Simulation summary

Q: What does rev-vdW-DF2 give for the reaction SiH3Cl* → SiH3* + Cl* on Si-terminated tetragonal WSi2(112) precovered with 9.6 CO per nm² (in-plane cell area 1.24 nm²) (remark: this method missed its lab check on clean surfaces' barriers; the layer has a lower arrangement that the search missed; the surface itself rearranges; counts from the reactant's rearranged layer; the top may be too high, as its layer is in a higher form than the reactant's; the search may have missed a lower arrangement of the layer; may include a further rebuilding of the surface; the layer is metastable; it binds differently on the clean surface)?
A: The difference in gas-referenced transition-state energy between the covered and clean surfaces (covered − clean) is 1.12 eV.

Task: estimate the ωB97M-V//r²SCAN+rVV10 result for the reaction O-H* + ZrCp(NMe2)3 → O-Zr(C5H5)(NMe2)2* + HNMe2 (first ligand exchange) on hydroxylated monoclinic-phase ZrO2 (-111), bridging OH site density 4.5 per nm² (A = 1.33 nm² per surface cell) (remark: r2SCAN+rVV10 missed its lab check on barriers; the path ends above the lowest product, and the step's own rise may be far lower; the saddle covers only part of the step; the saddle may be that of another motion).
Answer: energetic span δE, max(E_j − E_i) with state j after state i, desorption included 0.28 eV

Q: What does PBEsol on r²SCAN+rVV10 geometries give for a shorted capacitor of wurtzite Al0.67Sc0.33N (0001) between W(110) electrodes (8 cation planes thick, ordered alloy with zigzag chains of the rarer cation, bcc W strained to fit the film, abrupt single-domain model, with 1 N added for each outermost cation at its top interface, at the top electrode) (remark: the same calculation in r2SCAN+rVV10 missed its lab check; an electrode reconstructed; includes any change in the interface's bonding)?
A: The ferroelectric modulation of the electron barrier height (polarisation away from minus towards the electrode) is 0.37 eV.

Q: What does rev-vdW-DF2 give for the reaction H2* + I* → HI* + H* on Mo/Si-terminated tetragonal MoSi2(110) (remark: not checked against measurements)?
A: The energy of reaction with all species adsorbed separately is 1.32 eV.

Task: estimate the r2SCAN meta-GGA result for Mg on Ga's site near the interface of SiO2 on the polar faces of GaN (3.5 Å into the GaN from interface 1, the Ga face, (0001), of GaN against SiO2) (remark: one site in one model; shallow levels aren't counted).
Answer: equilibrium defect charge state across the full band gap of GaN -1 e

Task: estimate the DFT (PBEsol) result for the band of the antisymmetric C-H stretch of CH3 bonded to C (2 modes per cell) at the reacting site after the step O-H* + SiMe3(OEt) → O-SiMe2(OEt)* + CH4 on α-cristobalite SiO2(101) with 4.9 single silanols per nm² (1.6 nm² cell) (remark: the product may have lower forms).
Answer: mean bond length ⟨r⟩ of the stretching bonds 1.102 angstrom

Task: estimate the r²SCAN+rVV10 result for the band of the Al-Cl stretch of Cl bonded to Al and Mo (2 modes per cell) at the reacting site after the step MoCl5 → MoCl4* + Cl* on bare Al(111) (1.1 nm² cell) (remark: such values missed their lab check in r2SCAN+rVV10; the product may have lower forms).
Answer: harmonic wavenumber of the lowest mode in the band 324 cm^-1 and harmonic wavenumber of the highest mode in the band 334 cm^-1

Task: estimate the r2SCAN meta-GGA result for an O atom (bonded to 1 In and 3 Zn; 3.02 Å from the defect) at an O vacancy holding one H (charge +1; as H on metal; the missing O was bonded to 1 In and 3 Zn; nearest metals Zn at 2.0 Å, Zn at 2.2 Å, In at 2.6 Å, Zn at 2.7 Å and Zn at 3.2 Å) in In-Zn-O in the amorphous phase (In:Zn at. ratio 1:5) (remark: not checked against measurements; a learned potential made the glass; without the cell's charged background, about 0.2 eV higher per unit of positive charge; with the core hole its sign may differ).
Answer: O 1s BE shift (initial state only) vs. mean O BE of the defect-free film 0.70 eV and initial-state O 1s core-level shift (CLS) from the same atom's binding energy in the pristine structure 0.23 eV

Q: What does r²SCAN+rVV10 give for a short-circuited capacitor of tetragonal P4mm KNbO3(001) with Rh-terminated RhAl(001) electrodes (thickness 16 cation planes, NbO2 at the lower interface and KO at the upper, CsCl-type RhAl electrodes at the film's in-plane lattice constant, abrupt interfaces, one domain, P↑ pointing at the top interface) (remark: not checked against measurements; the electrode is strained by up to 5.6%; sensitive to the k-mesh; carriers spilled into the film in r2SCAN+rVV10, so barriers and fields reflect a pinned band edge, not the interface)?
A: The out-of-plane electric field E_z inside the film (negative if antiparallel to P) is -0.7 MV/cm.

Task: estimate the optB88-vdW//rev-vdW-DF2 result for the reaction MoCp(NO)* → Mo(NO)* + (Cp)* on Mo(111) (remark: the same calculation in rev-vdW-DF2 missed its lab check).
Answer: activation energy from the adsorbed reactant 0.59 eV

Task: estimate the r2SCAN meta-GGA result for an H on metal at an O vacancy holding one H (charge -1; with two electrons trapped on metals) in Ga-Zn-O in the amorphous phase (Ga:Zn at. ratio 1:1) (remark: such values missed their lab check, which had only other elements; a learned potential made the glass; some sites may ionize in a larger cell; some sites aren't minima in HSE06; some sites include a lasting rearrangement of the glass).
Answer: ⟨abs(C_Q)⟩ of ²H over 11 sites bonded to 1 Ga and 1 Zn 0.067 MHz and average of abs(C_Q) for hydrogen-2 over the 8 sites where it is bound to 2 Zn 0.070 MHz

Q: What does BEEF-vdW on rescaled rev-vdW-DF2 geometries give for B out-diffusion at the Cu(110) surface (1.8 B atoms/nm², from the most stable subsurface site within 2.15 Å of the surface to the most stable surface site) (remark: not checked against measurements; a host atom moved far off its site; the saddle leads to a state with a displaced host atom)?
A: The ZPE-uncorrected overall barrier is 0.27 eV.

Q: What does r2SCAN meta-GGA give for Zr at the Σ7 symmetric tilt GB with (321) boundary plane and [-111] rotation axis in fcc Rh (Rh substitutional site, 3.4 Å off the boundary plane, 1 solute/0.81 nm²) (remark: this method missed its lab check)?
A: The ΔE_seg (bulk Rh substitutional reference, negative = exothermic segregation) is -0.13 eV.

Task: estimate the PBEsol on HSE06 geometries result for a C_{O}-Sc_{Hf} pair in m-hafnium oxide (charge 0, spin 1/2, on the O site with 3 Hf at a mean 2.08 Å, about C1 symmetry, nucleus: Sc with 6 O at 2.11 to 2.22 Å and 1 C at 2.29 Å, part of the defect, 2.29 Å from the atom with the most spin) (remark: not checked against measurements).
Answer: C_Q(⁴⁵Sc) -8.50 MHz

Task: estimate the r²SCAN ΔSCF on r²SCAN+rVV10 geometries result for a surface Ge atom (bonded to 3 Si, and to Si of the adsorbate; 0.5 Å below the adsorbate-free surface's top heavy atom) beside reacted SiCl4 (split into Cl3Si (on Ge) and Cl (on Si)) on clean Si0.5Ge0.5(100)-p(2×2) with buckled dimers (coverage = 0.82/nm2) (remark: its lab check passed, but had no case like this; one random arrangement of the alloy; a 3p hole stands in for the 3d one; other products may be lower).
Answer: Ge 3d5/2 core-level binding energy (CLBE, from the surface's pre-adsorption vacuum level, aligned to one measured peak) 34.12 eV, E_B(Ge 3d5/2) − E_B(substrate Ge 3d5/2) 0.20 eV, initial-state contribution to the Ge 3d5/2 core-level shift relative to the substrate peak 0.09 eV and final-state contribution to the Ge 3d5/2 core-level shift relative to the substrate peak 0.11 eV

Q: What does PBEsol ΔSCF on r²SCAN+rVV10 geometries give for a surface In atom (bonded to 5 O, and to O of the adsorbate; 1.4 Å below the adsorbate-free surface's top heavy atom; one of 2 alike) beside the adsorbed product of the step O-H* + Ti(OiPr)4 → O-Ti(OiPr)3* + iPrOH on hydroxylated cubic bixbyite In2O3(111) (3.4 bridging OH/nm²) (coverage = 0.56/nm2) (remark: its lab check passed, but had no case like this; its calibration, in a metal, may not carry over; the product may have lower forms)?
A: The In 3d5/2 core-level binding energy (CLBE, from the surface's pre-adsorption vacuum level, aligned to one measured peak) is 448.34 eV.

Task: estimate the DFT-LDA result for a (111)-oriented BaTiO3/CaTiO3 perovskite superlattice (2/2 superlattice, fully relaxed, space group R3, pseudocubic axes with a ≤ b ≤ c) (remark: the same calculation in r2SCAN+rVV10 missed its lab check; the cell is polar, so this may be a frozen ferroelectric's response).
Answer: soft-mode wavenumber along a 176 cm^-1, frequency of the b-polarised soft phonon 176 cm^-1, soft TO mode frequency for E ∥ c 176 cm^-1, soft-mode fraction of the ionic dielectric constant along a 0.21, relative weight of the soft mode in the phonon part of the permittivity (E ∥ b) 0.21 and c-axis soft-mode contribution normalized to the c-axis ionic dielectric constant 0.21

Q: What does r²SCAN ΔSCF on r²SCAN+rVV10 geometries give for a surface N atom (bonded to H, N and Si; 2.6 Å below the adsorbate-free surface's top heavy atom) beside adsorbed atomic O on amorphous Si3N4 with 4.3 F and 4.3 NH per nm² (coverage 0.86 per nm²) (remark: its lab check passed, but had no case like this; one small patch, and a learned potential made the glass; the surface is metastable, as it has a lower form; a bond of the surface opens)?
A: The N 1s core-level binding energy (CLBE, from the surface's pre-adsorption vacuum level, aligned to one measured peak) is 404.29 eV, the E_B(N 1s) − E_B(substrate N 1s) is 1.47 eV, the initial-state contribution to the N 1s core-level shift relative to the substrate peak is 1.08 eV and the final-state contribution to the N 1s core-level shift relative to the substrate peak is 0.39 eV.

Task: estimate the rev-vdW-DF2 result for the reaction Ti(CH3)2Cp2(g) + 6 SiH2I2(g) → TiSi2(s) + 6 C2H4(g) + 4 SiI2(g) + 4 HI(g) (remark: this method missed its lab check, putting depositions too far uphill).
Answer: ZPE-uncorrected reaction energy (electronic energies only) 8.25 eV, Gibbs reaction energy at 200 °C, all gases at 1 bar each 3.13 eV, Gibbs reaction energy at 300 °C, all gases at 1 bar each 2.07 eV and Gibbs reaction energy at 400 °C, all gases at 1 bar each 1.01 eV

Q: What does r²SCAN on r²SCAN+rVV10 geometries give for a Ni atom (in C3NiO3; bonded to 3 C, and to 3 W of the surface) of the adsorbed product of the step Ni(CO)4 → Ni(CO)3* + CO* on W(110) (clean surface) (coverage = 0.88/nm2) (remark: the product may have lower forms)?
A: The ground-state QTAIM charge of Ni is 0.25 e, the Bader charge of Ni with the core hole (hole charge included) is 0.38 e and the change in adsorbate Bader electron population from the ground state to the core-hole state (overestimates electron transfer) is 0.86.

Q: What does r²SCAN ΔSCF on r²SCAN+rVV10 geometries give for a surface Ru atom (bonded to 9 Ru, and to P of the adsorbate; 1.1 Å below the adsorbate-free surface's top heavy atom) beside intact adsorbed PCl3 on Ru(0001), with a quarter layer of O in hcp hollows (2×2) (coverage 0.99 per nm²) (remark: its lab check passed, but had no case like this; at best metastable, as a reacted form is lower)?
A: The Ru 3d5/2 binding energy (referenced to the Fermi level, calibrated to one measured line) is 279.60 eV, the E_B(Ru 3d5/2) − E_B(substrate Ru 3d5/2) is -0.39 eV, the initial-state contribution to the Ru 3d5/2 core-level shift relative to the substrate peak is -0.54 eV and the final-state contribution to the Ru 3d5/2 core-level shift relative to the substrate peak is 0.15 eV.

Q: What does r2SCAN meta-GGA give for a Zn atom (bonded to 4 O; 3.97 Å from the defect) at interstitial H (charge -1; as a hydroxyl; nearest metals Zn at 2.6 Å, Zn at 2.7 Å, Zn at 2.9 Å, Ga at 3.0 Å and In at 3.2 Å) in a-InGaZnO (In:Ga:Zn = 1:3:6) (remark: such values missed their lab check; a learned potential made the glass; it may ionize in a larger cell; metals trap two of the electrons, and in HSE06 such forms are almost never as stable as charge +1)?
A: The ⁶⁷Zn NMR quadrupolar coupling parameter C_Q is 27.2 MHz and the quadrupolar asymmetry parameter η_Q is 0.75.

Task: estimate the r²SCAN ΔSCF on r²SCAN+rVV10 geometries result for a Pt atom (bonded to 4 C, and to 2 O of the surface) of intact adsorbed Pt(MeCp)Me3 on amorphous InGaZnO4 bearing 6.9 OH groups per square nanometer (coverage = 0.86/nm2) (remark: its lab check passed, but had no case like this; one small patch, and a learned potential made the glass; the surface is metastable, as it has a lower form; partly dissociated, with a bond stretched by over 18%; its calibration, in a metal, may not carry over; a bond of the surface opens; less sure for a transition metal in a compound).
Answer: Pt 4f7/2 core-level binding energy (CLBE, from the surface's pre-adsorption vacuum level, aligned to one measured peak) 78.30 eV

Q: What does ωB97M-V/C-PCM//B3LYP-D4 with no outer waters and a literature proton hydration energy give for the aqueous half-reaction [Cu(H3SiO4)2(H2O)4] + e⁻ ⇌ [Cu(H3SiO4)2]⁻ + 4 H2O (ligand, in any protonation state: silicate) (remark: the same calculation in ωB97M-V/SMD missed its lab check)?
A: The standard electrode potential relative to the standard hydrogen electrode (SHE) is 0.53 V.

Task: estimate the ωB97X-D3(BJ) result for gaseous Sc(HCOO)(MeCp)2.
Answer: electric dipole moment 0.12 D

Task: estimate the RPBE//r²SCAN+rVV10 result for the etch step (*Si)(*SiH)2SiBr + Br(g) → (*SiH)2SiBr2 + *Si• (Br• breaking the Si-Si back bond) on Si(110), with one H on each top Si atom (1.25 nm² cell) (remark: r2SCAN+rVV10 missed its lab check on barriers; a barrierless path may exist; a lower path may exist; semilocal DFT tends to lower or remove radicals' barriers; the etchant has already bound at the start; the saddle covers only part of the step; the saddle may be that of another motion).
Answer: activation energy of the reverse reaction 0.73 eV

Task: estimate the DD-PBE0 on HSE06 geometries result for the Ag_{Si} defect in 4H-silicon carbide [P6_3mc] (4H polytype, charge +1, spin 1, on the hexagonal site of Si, about C1 symmetry, nucleus: C with 3 Si at 1.85 to 1.86 Å and 1 Ag at 2.15 Å, with the most spin, mean of 2 alike).
Answer: carbon-13 contact hyperfine coupling 19.2 MHz, anisotropic ¹³C HFC A_aniso (A∥ = A_iso + 2A_aniso) 19.4 MHz and local spin population from Voronoi analysis 0.423 electrons

Q: What does r²SCAN+rVV10 give for a free-standing (-111) film of 6 cation layers cut from monoclinic (P21/c) ZrO2 (bare, doped with 1 Ta for Zr and 1 N for O per 44 Å² cell, dopants in the outermost cation layer) (remark: not checked against measurements)?
A: The E_sol relative to monoclinic TaON (taken up) and monoclinic ZrO2 (given off) is 0.126 eV per Ta and the doping-induced change in the vacuum level difference (dopant-side surface minus opposite surface) is -0.20 eV.

Q: What does binary-encounter-Bethe (BEB) theory on G0W0 levels//ωB97X-D3(BJ) give for gaseous AuS (name: gold monosulfide) (remark: not checked against measurements)?
A: The k_iz (Maxwellian, T_e = 2 eV) is 4.9e-16 m³/s, the k_iz (Maxwellian, T_e = 3 eV) is 3.5e-15 m³/s, the k_iz (Maxwellian, T_e = 5 eV) is 1.9e-14 m³/s and the k_iz (Maxwellian, T_e = 10 eV) is 8.7e-14 m³/s.

Q: What does r²SCAN on HSE06 geometries give for the Pt_{Al} defect in wurtzite aluminum nitride (charge +2, spin 1/2, about Cs symmetry, nucleus: N with 3 Al at 1.94 to 1.95 Å and 1 Pt at 1.97 Å, 1.97 Å from the atom with the most spin) (remark: in a test radical the isotropic part was over 25% off the all-electron value)?
A: The isotropic hyperfine parameter A_iso of ¹⁴N is 3.73 MHz and the ¹⁴N anisotropic hyperfine constant b (A∥ = a + 2b) is 4.55 MHz.

Q: What does transition-state theory on CCSD(T)//PBE0-D3(BJ) give for the gas-phase reaction AlMe2Et → AlHMe2 + C2H4 (remark: not checked against measurements)?
A: The log10[k∞(300 °C)/s⁻¹] is -0.3 and the log10[k∞(400 °C)/s⁻¹] is 1.6.

Task: estimate the RPBE//rev-vdW-DF2 result for the elementary step Ir(CH2CHCH2)3* → Ir(CH2CHCH2)2(CH2CHCH)* + H* on CH2CHCH2-covered Ir(111) with 3.1 preadsorbed CH2CHCH2 per nm² (in-plane cell area 1.61 nm²) (remark: the barrier may be far too high, as the path may not begin at the reactant's lowest pose; any barrier to entering the layer is left out).
Answer: apparent activation barrier, referenced to the gas-phase reactant 2.28 eV